First-principles data

2H-SiC (P63mc), Sb substituting for Si, under -0.75% of biaxial strain in the (0001) plane, 25% Sb by DFT-PBEsol → net spin moment of the cell 0.993 μB, largest spin moment on one atom 0.202 μB
AlGaP2 (P-4m2), neutral Al vacancy, 32-atom cell by DFT-PBE (remark: doubtful: the moment doesn't fit the electron count, so bands are partly filled on this k-mesh) → net spin moment of the cell 1.889 μB, largest spin moment on one atom 0.364 μB
MgZnO2 (R-3m), N substituting for O, under -3% of biaxial strain in the (0001) plane ({111} on the underlying cubic axes), 1 in 14 by PBEsol+D3(BJ) → net spin moment of the cell 1 μB, largest spin moment on one atom 0.424 μB
HfSi3O8 (C2/m), N substituting for O (site 1 of 3), 6.25% N by DFT-PBEsol → net spin moment of the cell 1 μB, largest spin moment on one atom 0.604 μB